Simulation summary

Pd2 S4 Si1 in P4/nmm, No. 129 by rev-vdW-DF2 -> magnetic moment 0.00 Bohr magnetons per atom
B1 Co1 Nb1 in P$\bar{6}$2m, No. 189 by r²SCAN -> G-modulus 165 GPa, elastic modulus (E) 410 GPa
C1 Mn2 Mo2 Nb1 in P4$_{1}$2$_{1}$2, No. 92 by r²SCAN -> magnetic moment 0.00 Bohr magnetons per atom
Ge1 S1 Te1 in P2$_{1}$/c, No. 14 by r2SCAN+rVV10 -> crystallographic density D$_{x}$ 4.36 g/cm³, energy above the lowest-energy combination of other phases 12 meV/atom, E$_{coh}$ 3.42 eV atom⁻¹ [lab value: Ge1 S1 Te1 (β): density 4.7 g/cm³ (after shock compression)]